Computed values

GGA-PBEsol gives tetragonal FeIr₃Ga₂ (#123) a stiffness matrix element C13 of 220.6 GPa, a stiffness matrix element C33 of 320.7 GPa, a stiffness matrix element C44 of 112.0 GPa, a maximum local spin moment of 3.064 μB, a ν (Hill average) of 0.352 and a polycrystalline longitudinal sound velocity of 4.775 km s⁻¹.

rev-vdW-DF2 gives rhombohedral Hf₂TiS₃Se₃ (#146) a volume per atom of 22 Å^3/atom.

MVS predicts that a (11-20) film of Zr3O (about 11 Å thick, with Ti for the outermost Zr) (remark: doubtful) has a work function Φ of 3.3 eV.

MS-B86bl predicts that the (010) surface plane of orthorhombic TiW₃ (#71) (6.6 Å film) (remark: doubtful: it includes the strain energy of another functional's geometry) has a surface energy γ of 3.2 J m-2.

PET-OMAD-S (machine-learned potential) gives monoclinic Sr₃Mg₂Zn₇ (#12) a volume per atom of 21 Å^3/atom.

MGGAC predicts that the (10-10) surface of La2Ir (P-3m1) (7.3 Å film) has an electronic DOS in a window of about ±0.2 eV centered on the Fermi energy of 1.240 states/eV per atom.

MACE-MPA-0 (machine-learned potential) gives rhombohedral MgSnGe₂O₆ (#146) (remark: doubtful: it includes the strain energy of another functional's geometry) an E_form of -1.9 eV per atom.

GGA-PBEsol gives the (10-10) surface plane of hexagonal Hf₂RuAl₃ (#194) (13.6 Å film) an electronic DOS in a window of about ±0.2 eV centered on the Fermi energy of 0.827 states/eV per atom.

r²SCAN gives the (11-20) surface plane of trigonal Li₂ZrF₆ (5.0 Å film) a VBM depth below vacuum of 9.1 eV.

vdW-DF3-opt2 predicts that a neutral Au-site vacancy (site 2 of 2) in orthorhombic ordered Zr₁.₅Ti₁.₅Au (#25) (32-atom cell) has an electronic DOS in a window of about ±0.4 eV centered on the Fermi energy of 1.210 states/eV per atom.

HSE gives tetragonal Ta₂Nb₂Mn (#139) (remark: doubtful: it includes the strain energy of another functional's geometry) an E_form of 0.2 eV per atom.

vdW-DF-cx predicts that the (010) surface plane of orthorhombic TiAu₂Zn₂ (#63) (8.6 Å film) (remark: doubtful: it includes the strain energy of another functional's geometry) has a surface energy γ of 1.7 J m-2.